{"compound": "Ba5Rh2", "space_group": "C2/c", "method": "DFT (r2SCAN)", "calculated band gap [eV]": 0.00}